Computed values

HSE06 on r2SCAN geometries predicts that an O atom (neighbours Ga at 1.90 Å (which has 4 O), Zn at 2.03 Å (4 O), Ga at 2.03 Å (5 O), In at 2.19 Å (5 O); 2.37 Å from the defect) at an O vacancy (charge +1; the missing O was bonded to 1 In and 2 Ga; nearest metals Ga at 1.8 Å, In at 2.1 Å, Ga at 2.6 Å, Ga at 3.4 Å and Ga at 3.7 Å) in amorphous In-Ga-Zn-O (In:Ga:Zn = 2:3:1) (remark: a learned potential made the glass; this form is never the stable one in HSE06) has a s-channel spin population in the atom's projector augmented-wave sphere of 0.010 electrons and a p-orbital spin population in the atom's PAW sphere of 0.035 electrons.
transition-state theory on HSE06-D3(BJ)//r2SCAN+rVV10 predicts that the etch step (*N)SiF3 + HCl(g) → *NH + SiClF3(g) (HCl breaking the last Si-N back bond; once the site has reacted with 2 HF) on a-Si$_3$N$_4$ slab carrying 4.3 F and 4.3 NH per nm² of surface (Si center with bond distances of 1.57, 1.57 and 1.58 Å to F and 1.68 Å to N before reaction, 1.68 Å bond cleaved, 1.16 nm² simulation cell) (remark: r2SCAN+rVV10 missed its lab check on barriers; its edge-sharing tetrahedra may be unusually reactive; one patch of a glass that a learned potential made; one site of one small amorphous model; the reference surface relaxed to a lower form; the surface is metastable, as it has a lower form) has a base-10 logarithm of the reaction rate in s⁻¹ per unoccupied site, starting from the gaseous reactant at 1 Torr and 25 °C of -11.3, a base-10 logarithm of the reaction rate in s⁻¹ per unoccupied site, starting from the gaseous reactant at 1 Torr and 250 °C of -5.8, a base-10 logarithm of the reaction rate in s⁻¹ per unoccupied site, starting from the gaseous reactant at 1 Torr and 600 °C of -2.7, a log10 of the elementary-step rate constant in s⁻¹ from the adsorbed state at T = 25 °C of -7.2, a log10 of the elementary-step rate constant in s⁻¹ from the adsorbed state at T = 250 °C of 0.5 and a log10 of the elementary-step rate constant in s⁻¹ from the adsorbed state at T = 600 °C of 4.5.
LAK ΔSCF on r2SCAN geometries predicts that an O atom (neighbours Ga at 1.83 Å (which has 4 O), Zn at 2.02 Å (4 O), In at 2.11 Å (5 O); 2.98 Å from the defect) at interstitial H (charge -1; as H on metal; nearest metals Ga at 1.5 Å, Ga at 2.5 Å, Zn at 2.8 Å, Ga at 3.3 Å and Ga at 3.4 Å) in amorphous InGaZnO4 of low density (5.53 g/cm³) (remark: not checked against measurements; a learned potential made the glass; usually not the lowest form at this charge; includes a lasting rearrangement of the glass; without the cell's charged background, about 0.2 eV higher per unit of positive charge) has an O 1s chemical shift in binding energy, referenced to the average of all O sites in the defect-free film of -0.03 eV.
optB88-vdW//r2SCAN+rVV10 predicts that the reaction SiMe2(nOct)(NMe2) → SiMe2(nOct)* + NMe2* (SiMe2(nOct)(NMe2) = (dimethylamino)dimethyl(octyl)silane) on amorphous Al$_2$O$_3$ surface bearing 7.2 OH groups per nm² (2.22 nm² supercell) (remark: not checked against measurements; one patch of a glass that a learned potential made; other bonds change too; the slab has a lower form) has a reaction energy to the adsorbed products, relative to the separated reactants of -1.16 eV.
transition-state theory on rev-vdW-DF2//r2SCAN+rVV10 predicts that the reaction Hf(OtBu)4 → C16H35HfO4* + H* (by C-H scission; Hf(OtBu)4 = tetrakis(tert-butoxo)hafnium) at a full inhibitor layer of acetic acid (bound by AcOH → C2H3O2* + ½ H2; 7.4 per nm²) on bare W(110) (1.48 nm² cell, gas at 10 Pa) (remark: not checked against measurements; from a constrained structure, not a true saddle; the final products' energy is unknown; the inhibitors move aside, over an unknown barrier; with estimated vibrations) has a base-10 logarithm of the per-site net rate in s⁻¹ at 150 °C, assuming no competing reactions of -64.7, a base-10 logarithm of the per-site net rate in s⁻¹ at 250 °C, assuming no competing reactions of -53.8 and a base-10 logarithm of the per-site net rate in s⁻¹ at 350 °C, assuming no competing reactions of -46.3.
r2SCAN+rVV10 predicts that B/Lu co-doped rocksalt AlN with 8.33% B and 8.33% Lu on the cation sites (cell and ions relaxed to zero stress, single Al$_{40}$B$_4$Lu$_4$N$_{48}$ SQS cell) has an effective coordination number around N of 4.4 and a mean bond length at N sites of 1.903 Å.
LC-ωPBE-D3(BJ)/SMD//B3LYP-D4 with no outer waters gives [Si(C$_3$H$_3$O$_4$)(OH)$_3$](aq) + C$_3$H$_4$O$_4$ ⇌ [Si(C$_3$H$_2$O$_4$)(C$_3$H$_3$O$_4$)(OH)(H$_2$O)$_2$](aq) (ligand, in any protonation state: malonate) (remark: not checked against measurements, and ωB97M-V/SMD's mean absolute error on binding constants is 8.1 log units) a log10(K$_{eq}$) at T = 25 °C of -9.5.
PBEsol ΔSCF on r2SCAN+rVV10 geometries predicts that an O atom (bonded to H and C) of intact adsorbed HCOOH on bare Si(100), with buckled dimers (p(2×2)) (coverage 0.85 per nm²) (remark: not checked against measurements; at best metastable, as a reacted form is lower) has an O 1s CLS vs. gaseous HCOOH (O site bonded to H and C) of -3.62 eV.
r2SCAN+rVV10 predicts that a free-standing (111) film of 5 cation layers cut from polar orthorhombic (Pca21) ZrO2 (polar axis c, at +1.5% biaxial strain, with 1 × (OH⁻ added on the positive face and H⁺ added on the negative face) per 47 Å² cell) (remark: not checked against measurements) has a d$_{avg}$(OH–cation) for 2-fold coordination at the positive polar surface of 2.29 Å and an average net Bader charge of 2-fold cation-coordinated OH at the positive polar surface of -0.70 e.
BEEF-vdW on rescaled rev-vdW-DF2 geometries predicts that subsurface interstitial H under the Si-terminated IrSi(011) surface (axes b < a < c, the most weakly bound atom of an adsorbed layer of 10.2 H atoms/nm² (8 per cell), with the others left on the surface, most stable site 2.15 to 4.3 Å deep) (remark: the same calculation in rev-vdW-DF2 missed its lab check on pure metals; a whole plane shifted sideways, so it may depend on the slab's size) has an energy relative to adsorbed H of 1.58 eV.
rev-vdW-DF2 gives Ti(N(CH3)2)Cp adsorbed on Si-terminated C54-TiSi2(111) a Bader charge on the adsorbate (net) of 0.20 e, a change in work function due to adsorption of one adsorbate per 1.36 nm² of -0.81 eV and a highest-frequency harmonic mode of the adsorbate of 3161 1/cm.
r2SCAN+rVV10 predicts that ZrO$_2$ (polar orthorhombic, No. 29) doped with Y and Ta on 6.25% and 6.25% of the cation sites respectively ((001) film, -2% biaxial strain, one Zr$_{28}$Y$_2$Ta$_2$O$_{64}$ SQS) has an effective coordination number around Y of 6.8, a mean bond length at Y sites of 2.242 Å, an effective coordination number around Zr of 6.8, a mean bond length at Zr sites of 2.131 Å, an effective coordination number around Ta of 6.7 and a mean bond length at Ta sites of 2.036 Å.
r2SCAN+rVV10 gives a Cl atom (in Cl2Si; bonded to Si) of reacted Si2Cl6 (split into Cl2Si (on Ir and O), Cl3OSi (with O from the slab, on Ir) and Cl (on Ir)) on Ir(111), with a quarter layer of O in fcc hollows (2×2) (coverage 0.98 per nm²) (remark: other products may be lower) a r(Cl-Si) of 2.04 Å and a height z (z = 0 at the top heavy atom of the adsorbate-free surface) of 2.5 Å.
PBEsol ΔSCF on r2SCAN+rVV10 geometries gives a Cl atom (bonded to 3 Mo of the surface) of the adsorbed product of the step SiCl4 → SiCl3* + Cl* on bare (110)-oriented molybdenum surface (surface coverage 0.89 nm⁻²) (remark: its lab check passed, but had no case like this; the product may have lower forms) a Cl 2p3/2 BE (vs. E$_F$, one-point calibration to experiment) of 199.45 eV.
transition-state theory on ωB97M-V//r2SCAN+rVV10 gives the reaction [C4H9S]* + Hf(OtBu)4 → OtBu* + [C4H9S]Hf(OtBu)3 (Hf(OtBu)4 = tetrakis(tert-butoxo)hafnium) at a full inhibitor layer of butanethiol (bound by BuSH + OH* → C4H9S* + H2O; 3.3 per nm²) on amorphous HfO2 with 6.7 OH per nm² (1.19 nm² cell, gas at 10 Pa) (remark: not checked against measurements; crowded by its periodic images; from a constrained structure, not a true saddle; one patch of a glass that a learned potential made; with estimated vibrations) a log10 of the rate constant from the adsorbed state in s⁻¹ at 250 °C of -6.0.
PBE0-D3(BJ)/SMD//B3LYP-D4 gives the aqueous reaction with reactants H$_2$O and SiH$_2$(OH)(SnH$_3$) and products SiH$_2$(OH)$_2$ and SnH$_4$ (un-ionized molecules at 1 M in pure water, without explicit solvation) (remark: checked against only a few measurements) a ΔG at 25 °C of -79.7 kJ mol⁻¹.
transition-state theory on rev-vdW-DF2 on r2SCAN+rVV10 geometries predicts that one HCl molecule in fluorinated silicate glass (SiOF) containing 7 at.% F (Si$_{36}$F$_8$O$_{68}$ cell) (remark: not checked against measurements; the glass is a bond-switching model; uncertain by an order of magnitude or more; a real film may be far more permeable) has a log10 P (P in mol m⁻¹ s⁻¹ Pa⁻¹, dilute gas, 200 °C, median of 5 cells) of -23.0, a log10 P (P in mol m⁻¹ s⁻¹ Pa⁻¹, dilute gas, 400 °C, median of 5 cells) of -20.6 and a log10 P (P in mol m⁻¹ s⁻¹ Pa⁻¹, dilute gas, 900 °C, median of 5 cells) of -18.0.
r2SCAN + T-matrix and Boltzmann transport predicts that a W dopant on a Ga site (W$_{\mathrm{Ga}}$) in zinc-blende GaP ([defect] = 1×10²⁰ cm⁻³, q = -1, ignoring scattering from mobile carriers) (remark: this method missed its lab check on dopants that give free carriers; the defect's scattering is probably a little low) has a lattice thermal conductivity κ$_L$ at 300 K including only the force-constant perturbation of the defect of 79.5 W/(m·K).
PBEsol ΔSCF on r2SCAN+rVV10 geometries predicts that a C atom (bonded to 2 H, O and C) of intact adsorbed BuOH on bare TiN (100) substrate (surface coverage 0.86 nm⁻²) (remark: its lab check passed, but had no case like this; the hole is probably overscreened in this small cell) has a C 1s BE (vs. E$_F$, one-point calibration to experiment) of 287.76 eV.
r2SCAN+rVV10 gives a shorted capacitor of polar (Pca21) Hf0.5Zr0.5O2 (111) between Rh(111) electrodes (8 cation planes thick, ordered alloy, fcc Rh strained to fit the film, abrupt single-domain model, polarization counted from cubic fluorite) (remark: this method missed its lab check; includes any change in the interface's bonding) a change in the interfacial barrier E$_C$ − E$_F$ on ferroelectric switching (P away from minus toward the electrode) of -0.11 eV, a change in electron Schottky barrier height on polarization reversal, scaled to a thick film (P away from minus toward the electrode) of -0.11 eV and an eff. screening length of -0.015 Å.
one-shot HSE06 on r2SCAN+rVV10 orbitals and geometries predicts that a free-standing (110) film of 14 cation layers cut from zinc blende (F-43m) ZnO (indexed on a 4.5 × 4.5 × 4.5 Å cell, bare) (remark: not checked against measurements; the k-mesh can miss a band edge) has a two-surface average ionization energy (IE) of 7.18 eV, a χ (mean of both faces) of 4.65 eV and a calculated E$_g$ (counting any surface states) of 2.53 eV.
transition-state theory on r2SCAN+rVV10 gives the reaction Hf(OtBu)4 → C16H35HfO4* + H* (by C-H scission; Hf(OtBu)4 = tetrakis(tert-butoxo)hafnium) at a full inhibitor layer of 3-hexyne (bound by hexyne → C6H9* + ½ H2; 3.2 per nm²), less one molecule per cell, on bare Ru(0001) (1.57 nm² cell, gas at 10 Pa) (remark: not checked against measurements; with estimated vibrations) an Arrhenius activation energy for reaction from the adsorbed state (250 °C) of 1.22 eV, a log10(A / s⁻¹) for the reaction from the adsorbed state at 250 °C of 11.4, a log10 of the rate constant from the adsorbed state in s⁻¹ at 250 °C of -0.4, a common logarithm of the rate coefficient for the reverse process (per second) at 250 °C of 4.4 and a log10 γ (γ = reaction probability per collision) at 250 °C of -13.7.
detailed balance with unit sticking on optB88-vdW//rev-vdW-DF2 gives CH3Cl adsorbed on Ni/Si-terminated NiSi(111) (remark: the same calculation in rev-vdW-DF2 missed its lab check on binding energies) a base-10 logarithm of the desorption rate constant in s⁻¹ at 200 °C of 10.7, a base-10 logarithm of the desorption rate constant in s⁻¹ at 300 °C of 11.3 and a base-10 logarithm of the desorption rate constant in s⁻¹ at 400 °C of 11.7.
scalar-relativistic r2SCAN gives an isolated system of one neutral cobalt atom and one neutral niobium atom (ΔE = E$_{pair}$ − ΣE_atom, lowest electronic state identified) (remark: not checked against measurements) an interaction energy at a separation of 0.6 Å of 984.3 eV, an interaction energy at a separation of 0.7 Å of 530.7 eV and an interaction energy at a separation of 0.8 Å of 292.6 eV.